Ba2Bi2O7 (C2/m) was studied in PBEsol, where its lowest photon energy hν with α ≥ 10 μm⁻¹ equals 1.634 eV, its reflectance at 589 nm equals 18.76 %, its refractive index n (λ = 589 nm) equals 2.146, its imaginary refractive index (589 nm) equals 0.818, its refractive index n (λ = 193 nm) equals 2.203 and its imaginary refractive index (193 nm) equals 0.609.